When O vacancy in the vicinity of the a-In3GaZn2O8/a-HfO2 interface (3.9 Å deep in the a-In3GaZn2O8 layer measured from interface 2, bonded to 4 In) is calculated with DFT (r2SCAN) (remark: one site in one model; one charge is only metastable; the defect moves or rebonds away from this site; not converged with the cell's size; a lower structure may be missing; the same calculation in HSE06 missed its lab check), the (+2/+1) charge transition level above the VBM of amorphous In3GaZn2O8 is 3.72 eV.